Computed values

formula, symmetry, system, functional, remark, result
LaPd2Ge2, "I4/mmm, tetragonal", "ε_[100] = +2%, uniaxial", DFT-PBEsol, -, DOS near EF (about ±0.2 eV) 0.545 states/eV per atom; energy relative to the unstrained structure 2.482 meV per atom; longitudinal stress in uniaxial tension (+) or compression (−) 2.308 GPa
ordered In0.5Ga0.5Sb, "P3m1, trigonal", -, DFT (LDA), doubtful, DOS near EF (about ±0.2 eV) 0.026 states/eV per atom
InFeO3, "R-3c, rhombohedral", -, DFT-PBEsol, -, DOS near EF (about ±0.2 eV) 0.599 states/eV per atom; DOS spin polarization near EF -48.35 %; maximum atom-resolved spin moment 2.193 Bohr magnetons
FeSb2, "Pnnm, orthorhombic", -, DFT-PBE, doubtful, DOS near EF (about ±0.2 eV) 0.358 states/eV per atom
NbReS4, "P-6m2, hexagonal", under 6 GPa, DFT-PBEsol, -, DOS near EF (about ±0.2 eV) 0.683 states/eV per atom
fluorite-type ScH2, "Fm-3m, cubic", +3% (001) biaxial strain, TPSS, -, DOS near EF (about ±0.2 eV) 0.242 states/eV per atom; average vF 5.571 10⁵ m/s
hexagonal Ni2In, P63/mmc, -, DFT (LDA), -, DOS near EF (about ±0.2 eV) 0.670 states/eV per atom
InGa2As2Sb, P3m1, -, DFT-PBEsol, doubtful, DOS near EF (about ±0.2 eV) 0.026 states/eV per atom
Ag3Cu2NiSn2, Pmm2, -1.5% biaxial strain in the (010) plane, DFT-PBEsol, -, DOS near EF (about ±0.2 eV) 0.348 states/eV per atom; average in-plane stress (σxx + σyy)/2 (tensile > 0) -2.461 GPa
rutile-type IrO2, -, +1.5% biaxial (110) strain at constant perpendicular cell length, DFT (LDA), -, DOS near EF (about ±0.2 eV) 0.518 states/eV per atom
YTaReZn, "F-43m, cubic", lattice fixed to that of ScTaReZn, DFT-r2SCAN, -, DOS near EF (about ±0.2 eV) 0.628 states/eV per atom; average vF 3.787 10⁵ m/s
1T'-TaTe2, C2/m, -1.5% uniaxial strain along [100], PBE+D3(BJ), -, DOS near EF (about ±0.2 eV) 0.357 states/eV per atom; energy relative to the unstrained structure 1.158 meV per atom; longitudinal stress in uniaxial tension (+) or compression (−) -0.986 GPa